Simulation summary

Cd₅HgS₃Te₃ (Cm, No. 8) (+1.6% (001) biaxial strain, out-of-plane dimension fixed) was studied in PBEsol (remark: doubtful: two programs disagree under PBEsol), where its energy relative to the unstrained cell equals 4.304 meV/atom.